CuNbNi6 [Cmmm, No. 65] | HSE06 hybrid DFT | lowest Γ-point phonon frequency excluding acoustic modes (imaginary reported as negative): 56.87 cm-1